Compound; Space group; Functional; Result
tetragonal FeTiWO6; P4_2nm; r²SCAN+U; "computed direct band gap 1.29 eV; computed SOC-corrected band gap 1.20 eV"
hexagonal TiNiP; P-62m; DFT (r2SCAN); "imaginary part of the interband dielectric function at 0.5 eV 29; imaginary part of the interband dielectric function at 0.75 eV 30; imaginary part of the interband dielectric function at 1 eV 28; imaginary part of the interband dielectric function at 1.25 eV 26; imaginary part of the interband dielectric function at 1.5 eV 21; imaginary part of the interband dielectric function at 2 eV 17"